| Compound | Symmetry | Case | Theory | Result |
|---|---|---|---|---|
| Hf2 Ni1 Pt1 Si4 | Pm | +0.75% equibiaxial strain in (001) | DFT (r2SCAN) | maximum first-shell Hf–neighbour separation r_max 3.544 Å; strain component in the direction normal to (001) -0.896 % |
| Y2HfO5 | Cmcm | +1.2% biaxial strain in the (001) plane | DFT (r2SCAN) | maximum first-shell Hf–neighbour separation r_max 2.161 Å; strain component in the direction normal to (001) -0.791 % |
| Hf1 Mg1 O5 Ti1 | Cmc2_1 | - | DFT (r2SCAN) | maximum first-shell Hf–neighbour separation r_max 2.221 Å |
| HfTiVSe6 | Cm | -1.5% uniaxial strain along [010] | r²SCAN+D3(BJ) | maximum first-shell Hf–neighbour separation r_max 2.664 Å; ⟨ε_⊥⟩ 0.411 % |